DFT results

Within r²SCAN, Mo5N4 in R-3m is found to have a net magnetic moment of 0.00 μB/atom. Within r²SCAN, orthorhombic GaCu₂BS₄ in Pna2₁, no. 33 is found to have a density of 4.29 g/cm³, an energy above competing phases of 9 meV/atom and a cohesive energy of 4.15 eV/atom. hexagonal SnCu₂Li in P6₃/mmc, no. 194 was studied in r²SCAN, where its lowest plasma frequency of any direction equals 6.00 eV, its highest plasma frequency of any direction equals 6.41 eV, its plasma frequency along a equals 6.00 eV, its plasma frequency along b equals 6.00 eV, its plasma frequency along c equals 6.41 eV and its root-mean-square Fermi velocity equals 10.17 10⁵ m/s. Within r²SCAN, K4Tl4Al6Si6O24ClF in P23 is found to have a computed band gap of 4.61 eV. a (0001)-oriented hexagonal OsRe₂C surface in P6̄m2, no. 187 was studied in r²SCAN, where its surface energy equals 3.57 J/m2. orthorhombic V₂TiO₇ in Pbca, no. 61 was studied in r2SCAN+U, where its shear modulus equals 37 GPa and its Young's modulus equals 89 GPa. a (001)-oriented tetragonal Ga₅AuTe₈ surface in P4̄2m, no. 111 was studied in r2SCAN+rVV10 (remark: may be polar), where its surface energy equals 0.35 J/m2. cubic AlSb in Pm3̄n, no. 223 was studied in r²SCAN, where its net magnetic moment equals 0.00 μB/atom. monoclinic Bi₃LiS₅ in C2/m, no. 12 was studied in r2SCAN+rVV10, where its net magnetic moment equals 0.00 μB/atom. AlSi2ON3 in P63/m (temperature: 300, grain: 20) was studied in r²SCAN, where its lattice thermal conductivity along c at 300 K by the Boltzmann equation in r2SCAN equals 144.62 W/(m K). Within r2SCAN+U, LiCuO2 in R-3m is found to have a largest atomic moment of 0.98 μB, a magnetisation of 0.00 T and a lead of parallel spins over the best other order of -11 meV per magnetic atom. monoclinic Fe₄O₅ in P2₁, no. 4 was studied in r2SCAN+U, where its formation energy equals -1.55 eV/atom. Within r²SCAN, Sc2GaAl5 in P4/mmm (spin-orbit: if heavy) is found to have a resistivity at 300 K of a square wire 8 nm wide in r2SCAN, with any correction for spin-orbit coupling of 27.2 μΩ cm. tetragonal Be₂SiS₄ in P4̄2m, no. 111 was studied in r2SCAN+rVV10, where its density equals 2.37 g/cm³, its energy above competing phases equals 20 meV/atom and its cohesive energy equals 4.56 eV/atom. Within r²SCAN, a (101̄4)-oriented trigonal ordered Ba₀.₂₅Sr₀.₇₅BeSi surface in P3̄m1, no. 164 is found to have a surface energy of 0.91 J/m2. Within r²SCAN, ScIr3B in P63/mmc is found to have a bulk modulus of 249 GPa. cubic TiOS in P2₁3, no. 198 (carriers: holes) was studied in a model fitted to full electron-phonon transport (PBEsol, on bands fitted to HSE06's, with spin-orbit coupling), where its best power factor with holes, as a mean over directions, by a model fitted to full matrix elements equals 13 μW/(cm K²). hexagonal Na₂K₂O in P6₃/mmc, no. 194 (ISPIN = 1) was studied in r²SCAN, where its formation energy equals -0.40 eV/atom. Within r2SCAN, from the Fermi surface, rhombohedral ordered Hf₀.₇₅Zr₀.₂₅C in R3̄m, no. 166 is found to have a mean plasma frequency of 3.61 eV. monoclinic NiCa₄O₅ in C2/m, no. 12 was studied in r²SCAN, where its density equals 3.90 g/cm³, its energy above competing phases equals 62 meV/atom and its cohesive energy equals 5.47 eV/atom. orthorhombic YGd₂H₃O₃ in Imm2, no. 44 was studied in r²SCAN, where its largest atomic moment equals 6.86 μB, its magnetisation equals 0.00 T and its lead of parallel spins over the best other order equals -4 meV per magnetic atom. Within r2SCAN+rVV10, BiInSe2 in P4/mmm is found to have a bulk modulus of 60 GPa. Within r²SCAN, cubic Be₂RuSi in Fm3̄m, no. 225 is found to have a formation energy of -0.02 eV/atom. Within r2SCAN+rVV10, rock-salt InSb in Fm3̄m, no. 225 is found to have a net magnetic moment of 0.00 μB/atom.